We ran perturbation theory (r2SCAN) on BiGa₂Se₄ (space group P4/nnc) and found that its ε_∞ (AMSET input) is 8.0.

When CdBe₂Se₃ (space group Cmc2₁) (temperature: 600, bands: hse06, carriers: holes, doping: 19) is calculated with perturbation theory (r2SCAN), the ε_∞ (AMSET input) is 6.0.

We ran perturbation theory (r2SCAN) on chalcopyrite AgGaSe2 (space group I-42d) and found that its ε_∞ (AMSET input) is 7.8.

We ran perturbation theory (r2SCAN) on chalcopyrite copper gallium telluride and found that its ε_∞ (AMSET input) is 11.7.

When InP (indium phosphide) (temperature: 600, bands: hse06, carriers: holes, doping: 19) is calculated with perturbation theory (r2SCAN), the ε_∞ (AMSET input) is 9.7.

When Cd₅Ga₂Se₈ (space group I4̄m2) is calculated with perturbation theory (r2SCAN), the ε_∞ (AMSET input) is 6.6.

We ran perturbation theory (r2SCAN) on HfSnO₃ (space group R3̄) and found that its ε_∞ (AMSET input) is 4.4.

When TlYP₂Se₆ (space group P2₁) is calculated with perturbation theory (r2SCAN), the ε_∞ (AMSET input) is 7.5.